{"formula": "NbPtAl", "sg": "P63/mmc", "xc": "r2SCAN", "average QTAIM atomic volume of Nb [Å^3]": 14.3, "average QTAIM atomic volume of Pt [Å^3]": 26.2, "average QTAIM atomic volume of Al [Å^3]": 6.9}
{"formula": "RbSb(SO4)2", "sg": "R32, no. 155", "xc": "r2SCAN", "average QTAIM atomic volume of Rb [Å^3]": 26.5, "average QTAIM atomic volume of Sb [Å^3]": 16.4, "average QTAIM atomic volume of S [Å^3]": 3.6, "average QTAIM atomic volume of O [Å^3]": 16.5}
{"formula": "GdMnSi", "sg": "P4/nmm, no. 129", "xc": "r2SCAN", "average QTAIM atomic volume of Gd [Å^3]": 20.2, "average QTAIM atomic volume of Mn [Å^3]": 13.8, "average QTAIM atomic volume of Si [Å^3]": 25.2}
{"formula": "PbCrAsO6", "sg": "P312, no. 149", "xc": "r2SCAN+U", "average QTAIM atomic volume of Pb [Å^3]": 20.7, "average QTAIM atomic volume of Cr [Å^3]": 6.4, "average QTAIM atomic volume of As [Å^3]": 5.9, "average QTAIM atomic volume of O [Å^3]": 13.2}
{"formula": "Rh4SnAs3", "sg": "Imm2", "xc": "r2SCAN", "average QTAIM atomic volume of Rh [Å^3]": 16.3, "average QTAIM atomic volume of Sn [Å^3]": 19.1, "average QTAIM atomic volume of As [Å^3]": 15.8}
{"formula": "Cs2HfBi2", "sg": "Ibam", "xc": "r2SCAN+rVV10", "average QTAIM atomic volume of Cs [Å^3]": 44.9, "average QTAIM atomic volume of Hf [Å^3]": 20.4, "average QTAIM atomic volume of Bi [Å^3]": 62.9}
{"formula": "TiZn2Si", "sg": "P4/mmm, no. 123", "xc": "r2SCAN", "average QTAIM atomic volume of Ti [Å^3]": 10.4, "average QTAIM atomic volume of Zn [Å^3]": 13.8, "average QTAIM atomic volume of Si [Å^3]": 18.1}
{"formula": "Sr2Sn3", "sg": "P4/mbm, no. 127", "xc": "r2SCAN", "average QTAIM atomic volume of Sr [Å^3]": 21.5, "average QTAIM atomic volume of Sn [Å^3]": 39.9}
{"formula": "delta1-MoN", "xc": "r2SCAN", "average QTAIM atomic volume of Mo [Å^3]": 11.1, "average QTAIM atomic volume of N [Å^3]": 9.1}
{"formula": "RbTlNpBr6", "sg": "P-31c", "xc": "r2SCAN+U", "average QTAIM atomic volume of Rb [Å^3]": 29.8, "average QTAIM atomic volume of Tl [Å^3]": 34.9, "average QTAIM atomic volume of Np [Å^3]": 19.6, "average QTAIM atomic volume of Br [Å^3]": 42.7}
{"formula": "La4Au3O4Cl", "sg": "Amm2, no. 38", "xc": "r2SCAN", "average QTAIM atomic volume of La [Å^3]": 19.4, "average QTAIM atomic volume of Au [Å^3]": 29.7, "average QTAIM atomic volume of O [Å^3]": 13.3, "average QTAIM atomic volume of Cl [Å^3]": 28.0}
{"formula": "Ba11Cd8Bi14", "sg": "C2/m, no. 12", "xc": "r2SCAN+rVV10", "average QTAIM atomic volume of Ba [Å^3]": 30.3, "average QTAIM atomic volume of Cd [Å^3]": 26.6, "average QTAIM atomic volume of Bi [Å^3]": 45.9}
{"formula": "BaCoRhAs2", "sg": "I-4m2, no. 119", "xc": "r2SCAN", "average QTAIM atomic volume of Ba [Å^3]": 26.3, "average QTAIM atomic volume of Co [Å^3]": 13.3, "average QTAIM atomic volume of Rh [Å^3]": 18.9, "average QTAIM atomic volume of As [Å^3]": 23.1}
{"formula": "LaScSi", "sg": "P4/nmm, no. 129", "xc": "r2SCAN", "average QTAIM atomic volume of La [Å^3]": 27.3, "average QTAIM atomic volume of Sc [Å^3]": 13.8, "average QTAIM atomic volume of Si [Å^3]": 35.6}
{"formula": "NaCaUCl6", "sg": "P-31c", "xc": "r2SCAN+U", "average QTAIM atomic volume of Na [Å^3]": 10.2, "average QTAIM atomic volume of Ca [Å^3]": 13.2, "average QTAIM atomic volume of U [Å^3]": 21.9, "average QTAIM atomic volume of Cl [Å^3]": 35.8}
{"formula": "Nb4NiAs", "sg": "P4/mcc, no. 124", "xc": "r2SCAN", "average QTAIM atomic volume of Nb [Å^3]": 16.4, "average QTAIM atomic volume of Ni [Å^3]": 14.5, "average QTAIM atomic volume of As [Å^3]": 17.8}
{"formula": "Cr6CN3", "sg": "P1, no. 1", "xc": "r2SCAN", "average QTAIM atomic volume of Cr [Å^3]": 9.5, "average QTAIM atomic volume of C [Å^3]": 10.7, "average QTAIM atomic volume of N [Å^3]": 9.9}
{"formula": "K8I3Br4Cl", "sg": "R-3m, no. 166", "xc": "r2SCAN+rVV10", "average QTAIM atomic volume of K [Å^3]": 22.4, "average QTAIM atomic volume of I [Å^3]": 59.2, "average QTAIM atomic volume of Br [Å^3]": 49.1, "average QTAIM atomic volume of Cl [Å^3]": 44.5}
{"formula": "La6IrGa2", "sg": "Amm2, no. 38", "xc": "r2SCAN", "average QTAIM atomic volume of La [Å^3]": 27.0, "average QTAIM atomic volume of Ir [Å^3]": 34.5, "average QTAIM atomic volume of Ga [Å^3]": 33.8}
{"formula": "Sr2Hf3S8", "sg": "C2/m, no. 12", "xc": "r2SCAN+rVV10", "average QTAIM atomic volume of Sr [Å^3]": 19.8, "average QTAIM atomic volume of Hf [Å^3]": 12.3, "average QTAIM atomic volume of S [Å^3]": 31.4}
{"formula": "6R-CaSi2", "sg": "R-3m", "xc": "r2SCAN", "average QTAIM atomic volume of Ca [Å^3]": 14.5, "average QTAIM atomic volume of Si [Å^3]": 25.5}
{"formula": "RbGaUBr6", "sg": "P-31c, no. 163", "xc": "r2SCAN+U", "average QTAIM atomic volume of Rb [Å^3]": 30.8, "average QTAIM atomic volume of Ga [Å^3]": 24.5, "average QTAIM atomic volume of U [Å^3]": 20.4, "average QTAIM atomic volume of Br [Å^3]": 43.8}
{"formula": "Dy5Mg24", "sg": "I-43m", "xc": "r2SCAN", "average QTAIM atomic volume of Dy [Å^3]": 25.6, "average QTAIM atomic volume of Mg [Å^3]": 20.9}
{"formula": "HgMnO3", "sg": "P-1", "xc": "r2SCAN+U", "average QTAIM atomic volume of Hg [Å^3]": 17.7, "average QTAIM atomic volume of Mn [Å^3]": 6.8, "average QTAIM atomic volume of O [Å^3]": 11.8}